Simulation summary

[r2SCAN+rVV10 with independent particles and HSE06's gap] perovskite barium zirconium sulfide (Pnma), r2SCAN+rVV10 optimized structure (remark: at long wavelengths): index of refraction = 2.80, Δn = 0.0118